First-principles data

- BiScTe₃ [R3m]: r2SCAN+rVV10 heat of formation -0.83 eV/atom
- Y₂Mn₂O₅ [Cmcm]: r2SCAN+U heat of formation -2.99 eV/atom
- MgMn₃CoNi₃ [Pmmm]: r²SCAN heat of formation -0.23 eV/atom
- MnIrB [Amm2]: r²SCAN heat of formation -0.37 eV/atom